Calculated properties

ilmenite CdSnO$_{3}$ in R$\bar{3}$, no. 148 / PBE / volume per atom 13.8 Å³ per atom
ordered Sn$_{0.25}$Si$_{0.75}$ in P$\bar{4}$m2, no. 115 / GFN1-xTB (tight binding) / elastic stiffness c44 38.25 GPa / Poisson's ratio (Voigt–Reuss–Hill average) 0.322 / empirically predicted hardness H$_{V}$ 4.908 GPa / polycrystalline longitudinal elastic wave velocity v$_{l}$ 5.949 km/s / v$_{t}$ (polycrystal) 3.050 km/s / θ$_{D}$ from elastic constants 352.0 K
ordered RbCl$_{0.5}$I$_{0.5}$ in R$\bar{3}$m, no. 166 / MACE-MPA-0 (machine-learned potential) / frequency of the lowest Γ-point optical mode (negative values denote imaginary frequencies) 58.11 cm⁻¹
cubic SrF$_{2}$ in Fm$\bar{3}$m, no. 225, +1% biaxial strain in the (110) plane, other dimensions held / PET-OMat-S (machine-learned potential) / E$_{strain}$ 1.574 meV atom⁻¹ / average in-plane normal stress (+ tensile, − compressive) 1.463 GPa